Computed values

HSE predicts that an oxygen–titanium divacancy (V_{O}–V_{Ti}) in rutile titanium dioxide [#136] (charge -1, spin 1/2, about C1 symmetry, nucleus: Ti with 6 O at 1.88 to 2.01 Å, 2.01 Å from the atom with the most spin) (remark: this charge is never the stable one) has a smallest-magnitude principal value of the ⁴⁷Ti hyperfine tensor of 3.29 MHz, an intermediate-magnitude principal value of the ⁴⁷Ti hyperfine tensor of 3.72 MHz, a ⁴⁷Ti hyperfine matrix eigenvalue with the largest absolute value of 4.04 MHz and a core contribution to A_iso(⁴⁷Ti) of -1.60 MHz.